Calculated properties

4H-SiC (P63mc) with Cd on 1.56% of the C sites (7.6×10²⁰ cm⁻³), periodic array of neutral dopants, site beside 4 Si (hexagonal), at the undoped r2SCAN lattice, site symmetry 3m, no spin-orbit coupling; r2SCAN (remark: not checked against measurements); Cd contribution to the conduction band minimum: 3.5 %; minority-minus-majority spin splitting of the conduction band minimum (CBM): 0.034 eV